Computed values

## loss of one F atom from adsorbed Al(CH3)2F to the surface, forming Al(CH3)2* and F*, on Al-terminated Ni2Al3(10-11)
harmonic transition-state theory on rev-vdW-DF2 results
remark: this method missed its lab check on barriers
log10 of the forward rate constant in s⁻¹ (200 °C): 7.8
log10 of the forward rate constant in s⁻¹ (300 °C): 8.8
log10 of the forward rate constant in s⁻¹ (400 °C): 9.4
log10 of the backward rate constant in s⁻¹ (300 °C, per site at unit coverages): 10.4
log10 of the reaction probability per collision from the gas (300 °C): 0.0

## clean (0001) surface of β-Si3N4, N atom (bonded to 2 C and Zr, and to Si of the surface; one of 3 alike) of intact adsorbed Zr(NMe2)4, coverage 0.67 × 10¹⁴ cm⁻²
PBEsol ΔSCF on r2SCAN+rVV10 geometries results
remark: its lab check passed, but had no case like this; the surface is metastable, as it has a lower form; partly dissociated, with a bond stretched by over 18%
core-level N 1s binding energy (from the vacuum level of the adsorbate-free surface, calibrated to one measured line): 404.78 eV
core-level N 1s binding-energy shift (relative to the substrate's own line): 1.97 eV

## OsAl [Pm-3m, No. 221], randomly distributed substitutional Os on Al sites, 6.1 defects per 100 total sites or 12% of Al sites, initial moments parallel, no phonons, isotropic average, spin-up and spin-down conductivities summed
PBEsol + Kubo-Greenwood results
remark: spin mixing could raise it; spin-orbit coupling, which is left out, would probably raise it; some moments ended antiparallel, which may not be the lowest order; relaxed without spin
residual resistivity: 49.3 μΩ cm
residual resistivity per defect concentration: 8.0 μΩ cm per % of sites

## atomic fluorine overlayer on the iridium (100) surface, 1.19 nm² surface supercell
r2SCAN+rVV10//rev-vdW-DF2 results
mean formation energy per adsorbate (0.8 per nm², against F2(g)): -2.98 eV
mean formation energy per adsorbate (2.5 per nm², against F2(g)): -3.05 eV
mean formation energy per adsorbate (5.0 per nm², against F2(g)): -3.02 eV
mean formation energy per adsorbate (7.6 per nm², against F2(g)): -2.94 eV
mean formation energy per adsorbate (10.1 per nm², against F2(g)): -2.87 eV
mean formation energy per adsorbate (13.4 per nm², against F2(g)): -2.72 eV